Compound; Symmetry; System; Method; Remark; Result
monoclinic CaP2; #11; -; r2SCAN meta-GGA; doubtful: the cells may differ in a second way, such as a distortion that only some of them made, so their differences needn't come from the stated change; "shear modulus (Hill average) 36.60 GPa; Young's modulus (Hill average) 91.05 GPa"
Pt5S4Se3Te3; P3m1; neutral Te vacancy (site 2 of 3), 45-atom cell, from the pure elements; PET-MAD-S 1.6 (machine-learned potential); doubtful: it includes the strain energy of another functional's geometry; defect formation energy 1.63 eV
orthorhombic TaWMo2; #44; -; r2SCAN meta-GGA; -; volume 16.2 Å³/atom
orthorhombic SrScAgSSe2; #63; (110)-oriented surface, 7.7-Å-thick slab; r²SCAN+D3(BJ)-ATM; -; theoretical band gap 1.91 eV
L12 AgCu3; #221; -; MACE-MPA-0 (machine-learned potential); -; volume 13.6 Å³/atom
monoclinic BaZrSiO5; #15; -; HSE06 hybrid DFT; -; "theoretical widest gap near the Fermi level 5.695 eV; theoretical gap between filled and empty levels 5.695 eV"
tetragonal CaCu6As2; #123; neutral missing As atom (V_As), 36-atom cell, chemical potentials of the pure elements; r²SCAN+D4; doubtful: it includes the strain energy of another functional's geometry; defect formation energy 1.48 eV
tetragonal LuPd4; #87; -; DFT (PBEsol); -; density of states within about 0.4 eV of the Fermi level 0.473 states/eV per atom